DFT-PBEsol gives zinc blende AlN with Mg on 16.7% of the cation sites and Hf on 16.7% of the cation sites (stress-free, one quasi-random Al32Mg8Hf8N48 cell) (remark: not checked against measurements) a unit-cell dimension a of 4.520 Å.